Q: What does DFT-r2SCAN give for K2NaInBr4 (P2/m)?
A: The cell volume per atom is 34.0 Å³/atom.

Task: estimate the DFT-r2SCAN result for Au2 Hf1 Rh1 (P4/mmm).
Answer: cell volume per atom 17.0 Å³/atom

Task: estimate the DFT (LDA) result for Au3 N1 Pd1 (Pm-3m).
Answer: cell volume per atom 14.8 Å³/atom

Q: What does DFT-PBEsol give for MgAg2GeS4 (I-4)?
A: The cell volume per atom is 21.8 Å³/atom.

Q: What does DFT-r2SCAN give for Rh1 V1 Zn1 (P4/nmm) ((001) biaxial strain, ε = -3%)?
A: The cell volume per atom is 13.1 Å³/atom.

Q: What does DFT-r2SCAN give for SnSi3 (P-6m2)?
A: The cell volume per atom is 23.4 Å³/atom.

Task: estimate the r2SCAN+D3(BJ) result for As1 Au1 Sr2 (Fm-3m).
Answer: cell volume per atom 27.0 Å³/atom

Task: estimate the DFT-PBEsol result for Ba2 Cd3 Ge4 Zn1 (C222).
Answer: cell volume per atom 23.4 Å³/atom